DFT results

[HISS] NaLiSrSiO4 [I-4]: incompressibility = 94 GPa
[DFT (PBEsol)] Pd2BaP4 [I4/mmm]: ρ(300 K) = 40.5 micro-ohm cm